Ga3GeCN3 (Pm) was studied in DFT (PBEsol) (remark: without LO-TO splitting), where its highest-frequency Γ mode without LO–TO splitting equals 736 cm-1. Within DFT (PBEsol), GaAl5P5As (Cm, No. 8) (remark: without LO-TO splitting) is found to have a highest-frequency Γ mode without LO–TO splitting of 440 cm-1.